DFT results

Compound, Symmetry, Functional, net magnetic moment μ [μB/atom]
Li5Fe3O8, C2, r2SCAN+U, 0.2
CuRb₂S₄Ta, "Fddd, No. 70", r2SCAN+rVV10, 0.0